{"compound": "orthorhombic barium silver arsenide BaAgAs2", "space_group": "No. 63", "method": "r2SCAN+rVV10", "C11 [GPa]": 85.2, "C12 [GPa]": 44.5, "C13 [GPa]": 45.4, "C22 [GPa]": 105, "C23 [GPa]": 40.0, "C33 [GPa]": 101}
{"compound": "hexagonal Co-Al compound Co2Al5", "space_group": "No. 194", "method": "r2SCAN", "C11 [GPa]": 251, "C12 [GPa]": 90.0, "C13 [GPa]": 70.4, "C33 [GPa]": 286, "C44 [GPa]": 106}
{"compound": "monoclinic La4Si4I3", "space_group": "No. 12", "method": "r2SCAN+rVV10", "C44 [GPa]": 28.2, "C55 [GPa]": 30.8, "C66 [GPa]": 24.6, "C15 [GPa]": 6.7, "C25 [GPa]": -3.0, "C35 [GPa]": -2.7}
{"compound": "CaGa2As2", "space_group": "R-3m", "method": "r2SCAN", "C11 [GPa]": 130, "C12 [GPa]": 28.3, "C13 [GPa]": 32.4, "C33 [GPa]": 111, "C44 [GPa]": 43.8, "C14 [GPa]": 15.7}
{"compound": "orthorhombic barium palladium antimonide BaPdSb2", "space_group": "No. 63", "method": "r2SCAN+rVV10", "C44 [GPa]": 26.7, "C55 [GPa]": 23.3, "C66 [GPa]": 32.3}
{"compound": "LaAcO2(O2)", "space_group": "Cm", "method": "r2SCAN", "C11 [GPa]": 187, "C12 [GPa]": 102, "C13 [GPa]": 83.4, "C22 [GPa]": 187, "C23 [GPa]": 91.6, "C33 [GPa]": 170}
{"compound": "triclinic Li5Ca9(BO3)7F2", "space_group": "No. 1", "method": "r2SCAN", "C45 [GPa]": 3.6, "C46 [GPa]": 2.2, "C56 [GPa]": 4.2}
{"compound": "orthorhombic ruthenium gallium germanide Ru4Ga3Ge", "space_group": "No. 47", "method": "r2SCAN", "C44 [GPa]": 91.2, "C55 [GPa]": 98.3, "C66 [GPa]": 99.1}
{"compound": "YFeGe2", "space_group": "P21/m", "method": "r2SCAN", "C11 [GPa]": 163, "C12 [GPa]": 64.4, "C13 [GPa]": 59.1, "C22 [GPa]": 146, "C23 [GPa]": 68.1, "C33 [GPa]": 155}
{"compound": "monoclinic Ba2SiS8O28", "space_group": "No. 14", "method": "r2SCAN", "C11 [GPa]": 29.6, "C12 [GPa]": 13.2, "C13 [GPa]": 12.3, "C22 [GPa]": 31.2, "C23 [GPa]": 12.7, "C33 [GPa]": 33.4}
{"compound": "triclinic C20H14MnO10", "space_group": "No. 2", "method": "r2SCAN+rVV10", "C45 [GPa]": 5.2, "C46 [GPa]": -1.6, "C56 [GPa]": -3.8}
{"compound": "HfZr5", "space_group": "P6/mmm", "method": "r2SCAN", "C11 [GPa]": 179, "C12 [GPa]": 68.5, "C13 [GPa]": 47.0, "C33 [GPa]": 223, "C44 [GPa]": 44.6}
{"compound": "Ba3MgTa2O9", "space_group": "P-3m1", "method": "r2SCAN", "C11 [GPa]": 275, "C12 [GPa]": 85.4, "C13 [GPa]": 75.9, "C33 [GPa]": 288, "C44 [GPa]": 81.9, "C14 [GPa]": 13.4}
{"compound": "monoclinic hafnium aluminum silicide Hf4AlSi4", "space_group": "No. 12", "method": "r2SCAN", "C44 [GPa]": 134, "C55 [GPa]": 77.5, "C66 [GPa]": 106, "C15 [GPa]": 17.5, "C25 [GPa]": -7.6, "C35 [GPa]": 14.9}
{"compound": "rhombohedral Mg-Pt-Cu-Al compound MgPt4CuAl2", "space_group": "No. 166", "method": "r2SCAN", "remark": "elastically unstable", "C11 [GPa]": 268, "C12 [GPa]": 177, "C13 [GPa]": 126, "C33 [GPa]": 307, "C44 [GPa]": -3.6, "C14 [GPa]": -69.0}
{"compound": "orthorhombic barium scandium arsenide Ba2ScAs2", "space_group": "No. 72", "method": "r2SCAN+rVV10", "C44 [GPa]": 14.6, "C55 [GPa]": 19.1, "C66 [GPa]": 15.1}
{"compound": "hexagonal scandium monosulfide", "space_group": "No. 194", "method": "r2SCAN", "C11 [GPa]": 171, "C12 [GPa]": 70.1, "C13 [GPa]": 73.4, "C33 [GPa]": 194, "C44 [GPa]": 89.9}
{"compound": "L12-ordered Cu3Ag", "method": "r2SCAN", "C11 [GPa]": 172, "C12 [GPa]": 128, "C44 [GPa]": 69.2}
{"compound": "orthorhombic scandium bismuth arsenide Sc4Bi3As", "space_group": "No. 65", "method": "r2SCAN+rVV10", "C44 [GPa]": 30.2, "C55 [GPa]": 67.8, "C66 [GPa]": 29.4}
{"compound": "rhombohedral Pt-Ga-Al compound Pt6Ga8Al", "space_group": "No. 148", "method": "r2SCAN", "C11 [GPa]": 211, "C12 [GPa]": 111, "C13 [GPa]": 122, "C33 [GPa]": 263, "C44 [GPa]": 51.9, "C14 [GPa]": 0.4}
{"compound": "tetragonal copper tin arsenide Cu5SnAs", "space_group": "No. 123", "method": "r2SCAN", "C11 [GPa]": 164, "C12 [GPa]": 80.2, "C13 [GPa]": 108, "C33 [GPa]": 140, "C44 [GPa]": 45.3, "C66 [GPa]": 24.2}
{"compound": "monoclinic manganese platinum selenide Mn2PtSe6", "space_group": "No. 12", "method": "r2SCAN+rVV10", "C11 [GPa]": 46.0, "C12 [GPa]": 21.5, "C13 [GPa]": 36.5, "C22 [GPa]": 118, "C23 [GPa]": 22.6, "C33 [GPa]": 58.2}
{"compound": "ZrAgAu", "space_group": "Imm2", "method": "r2SCAN", "C11 [GPa]": 146, "C12 [GPa]": 143, "C13 [GPa]": 96.1, "C22 [GPa]": 172, "C23 [GPa]": 113, "C33 [GPa]": 233}
{"compound": "barium chlorapatite (Ba5(PO4)3Cl)", "method": "r2SCAN", "C11 [GPa]": 101, "C12 [GPa]": 40.7, "C13 [GPa]": 49.1, "C33 [GPa]": 127, "C44 [GPa]": 33.9}